RbSCN (Pbcm): calculated and measured properties

Formation energy
- calculated, r2SCAN+rVV10: -0.55 eV/atom
- calculated, r²SCAN: -0.534 eV/atom
- measured: -54 kcal/mol, or -0.585 eV/atom (formation enthalpy, thiocyanate)